Computed values

cubic CuCoCr₄S₈ (F4̄3m, no. 216), neutral S-site vacancy (V_{S}) (next to 1 Co and 3 Cr), 28-atom cell, from the pure elements by PBEsol (remark: doubtful: the cells may be in different spin or electronic states, so their differences needn't come from the stated change) => defect formation energy 3.8 eV
trigonal Ir₂Cu₃Al₃ (P3m1, no. 156), neutral Al-site vacancy (V_{Al}) (9-fold site), 32-atom cell, from the pure elements by PBEsol => defect formation energy 2.2 eV
trigonal PbBAsO₅ (P3₁, no. 144), neutral O-site vacancy (V_{O}) (site 2 of 5), 24-atom cell, from the pure elements by HSE06 (remark: doubtful: it includes the strain energy of another functional's geometry) => defect formation energy 2.5 eV
rhombohedral InGa₆N₇ (R3, no. 146), neutral Ga-site vacancy (V_{Ga}) (site 2 of 2), 28-atom cell, from the pure elements by r2SCAN => defect formation energy 7.3 eV
monoclinic ordered Ga₀.₆₂₅Al₀.₃₇₅P₀.₂₅As₀.₇₅ (Pm, no. 6), neutral antisite As on the P sublattice (As_{P}) (next to 1 Al and 3 Ga), 32-atom cell, from the pure elements by HSE06 (remark: doubtful: it includes the strain energy of another functional's geometry) => defect formation energy 0.1 eV
trigonal GaAl₅P₆ (P31m, no. 157), neutral Al-site vacancy (V_{Al}) (site 1 of 2), 36-atom cell, from the pure elements by SevenNet-l3i5 (machine-learned potential) => defect formation energy 3.9 eV
cubic Mg₂ScZn (F4̄3m, no. 216), neutral Zn-site vacancy (V_{Zn}), 32-atom cell, from the pure elements by LAK (remark: doubtful: it includes the strain energy of another functional's geometry) => defect formation energy 1.9 eV
tetragonal Pt₅AlSn (P4/mmm, no. 123), neutral antisite Sn on the Pt sublattice (Sn_{Pt}) (11-fold site), 28-atom cell, from the pure elements by HSE06 (remark: doubtful: it includes the strain energy of another functional's geometry) => defect formation energy -0.2 eV